Task: estimate the r²SCAN+rVV10//rev-vdW-DF2 result for the reaction MoHCp(CO)3(g) + 3/4 CH3OH(g) → Mo(s) + CpH(g) + 3/8 CH2CHCCH(g) + 3/2 CO2(g) + 3/4 HCHO(g) (remark: this method missed its lab check, putting depositions too far uphill).
Answer: electronic reaction energy 1.20 eV, reaction free energy with each gas at 1 bar (200 °C) -0.03 eV, reaction free energy with each gas at 1 bar (300 °C) -0.28 eV and reaction free energy with each gas at 1 bar (400 °C) -0.52 eV

Q: What does RPBE//rev-vdW-DF2 give for the reaction Ru(C6H6)(chd)(g) + 31/2 O2(g) → Ru(s) + 12 CO2(g) + 7 H2O(g) (chd: 1,3-cyclohexadiene) (remark: this method missed its lab check, putting depositions too far uphill)?
A: The electronic reaction energy is -64.29 eV, the reaction free energy with each gas at 1 bar (200 °C) is -65.37 eV, the reaction free energy with each gas at 1 bar (300 °C) is -65.68 eV and the reaction free energy with each gas at 1 bar (400 °C) is -66.00 eV.